Calculations on AgBiO2 in Pmc21 with r²SCAN+D3(BJ) yield a computed electronic band gap of 1.14 eV.
With PBEsol, we obtain for FeCoPt in Imm2 (+2% uniaxial strain along [010], other dimensions held) a computed electronic band gap of 0.00 eV.